{"compound": "GeGaSbTe4", "system": "free-standing 2D crystal", "method": "HSE06", "remark": "doubtful", "conduction band minimum below the vacuum level [eV]": 4.97}
{"compound": "PbS", "system": "sheet", "method": "LDA", "conduction band minimum below the vacuum level [eV]": 3.14}
{"compound": "GeSb2Te4", "system": "free-standing 2D crystal", "method": "optB88-vdW", "remark": "doubtful", "conduction band minimum below the vacuum level [eV]": 5.13}
{"compound": "SnSb2Te4", "system": "free-standing 2D crystal, +1.5% biaxial strain in its plane", "method": "PBE", "conduction band minimum below the vacuum level [eV]": 4.52}